DFT (PBEsol) run on LiMg2AlSe4 (I-4) finished: E_form = -1.13 eV atom⁻¹
hybrid DFT (HSE06) run on Cu2NbAs2 (P-3m1) finished: E_form = -0.18 eV atom⁻¹
TM run on MgCu2Zn (P4/mmm) finished: E_form = -0.05 eV atom⁻¹
DFT (PBEsol) run on Cu2InBTeSe3 (P1) finished: E_form = -0.17 eV atom⁻¹
DFT (r2SCAN) run on Zn2Sn2Bi3As (C2) finished: E_form = -0.01 eV atom⁻¹
DFT (PBEsol) run on rock-salt SrO (Fm-3m) finished: E_form = -2.83 eV atom⁻¹; vs measured: formation enthalpy = -592 kJ/mol (NaCl type, 298 K)
r2SCAN+D3(BJ) run on Ba2SrNb2O8 (R-3m) (remark: doubtful: it includes the strain energy of another functional's geometry) finished: E_form = -3.16 eV atom⁻¹
PET-MAD-S 1.6 (machine-learned potential) run on Ba2AuP (Fm-3m) finished: E_form = -1.08 eV atom⁻¹